Calculated properties

According to PBEsol ΔSCF on r2SCAN geometries, a pair made of Ga-site Sn and interstitial H in monoclinic Ga2O3 (charge 0, on the Ga site with 6 O at 1.94 to 2.07 Å, atom: Sn with 6 O at 2.02 to 2.12 Å, part of the defect) (remark: such values missed their lab check, which had only other elements) has a Sn 3d BE shift referenced to the tin-on-gallium defect with charge +1 of -0.36 eV.

According to r2SCAN ΔSCF, a pair made of Ga-site B and Ga-site Sn in wurtzite GaN (charge +1, atom: Sn with 4 N at 2.04 to 2.08 Å, part of the defect) (remark: such values missed their lab check, which had only other elements) has a Sn 3d BE shift referenced to the tin-on-gallium defect with charge +1 of 0.00 eV, an initial-state contribution to the Sn 3d core-level shift relative to substitutional Sn on the Ga site in charge state +1 of 0.02 eV and a final-state contribution to the Sn 3d core-level shift relative to Sn on the Ga site in charge state +1 of -0.02 eV.